Simulation summary

We ran PBE on titanium digermanide (space group P6/mmm) and found that its formation energy is -0.09 eV per atom.
When SrHfBi2Sb4 (space group P4/mmm) (+3% (001) biaxial strain) is calculated with PBE (remark: doubtful: it includes the strain energy of another functional's geometry), the ΔE vs. the undeformed cell is -3.867 meV atom⁻¹.
When PbSiS4 (space group I-4) (at the lattice parameters of GeSiS4) is calculated with HSE06, the calculated band gap Eg is 1.48 eV.
We ran PBE on HfZr2N3 (space group P21/m) (+1.5% uniaxial deformation along [100], cell otherwise fixed) and found that its calculated band gap Eg is 0.00 eV.
When Ge2HfSnO6 (space group I4mm) (at p = 6 GPa) is calculated with PBE, the electron effective mass is 0.47 mₑ.
We ran PET-OMAD-S (machine-learned potential) on NbW2CN2 (space group P-6m2) (remark: without LO-TO splitting) and found that its top zone-centre optical mode is 694 1/cm.
We ran PBE+D3 on rock-salt NaCl (space group Fm-3m) (+3% uniaxial strain along [111], other dimensions held) and found that its static εr is 7.4. In the lab, unstrained NaCl (Fm-3m) shows a static permittivity of 5.62 (static).
When LuScTa2O8 (space group P2) is calculated with mBJ, the electron effective mass is 2.04 mₑ.
We ran PBE on perovskite-type Mn4C (at the lattice parameters of Mn4N) (remark: doubtful) and found that its bulk modulus K is 228 GPa.
We ran PBE on HfSi5N8 (space group Pm) (+1.2% (001) biaxial strain) and found that its calculated smallest valence-to-conduction band gap at the same k-point is 3.062 eV.
We ran PBEsol on Li8HfO6 (space group R-3) (+1% (0001) biaxial strain) (remark: doubtful) and found that its electron effective mass is 1.53 mₑ.
We ran PET-OMat-S+D3(BJ) (machine-learned potential) on CsHgBr3 (space group P63mc) and found that its formation energy is -1.26 eV per atom.
We ran LDA on Mn2Fe3PtNi4 (space group P4mm) and found that its net magnetization is 1.78 Bohr magnetons per atom.
When Sr2ZrPbO6 (space group P4/mmm) (at the lattice parameters of Sr2ZrRuO6) is calculated with r2SCAN+rVV10, the calculated band gap Eg is 2.03 eV.
When HfPtTe4 (space group P2/m) is calculated with r2SCAN+D3(BJ), the cell length a is 6.442 Å, the lattice constant b is 4.005 Å, the c-axis length is 6.743 Å, the mass density is 8.440 g/cm3, the ⟨dNN⟩ is 2.755 Å and the conventional unit-cell parameter β is 91.35 deg.
We ran PBE0@PBE on a nanosheet of Sn2ZrPtS4Se4 and found that its ionization potential is 6.77 eV.